Computed values

PBEsol predicts that intermetallic MnFe2Co(110) (P4mm) (3.9 Å film) has a work function of 4.7 eV.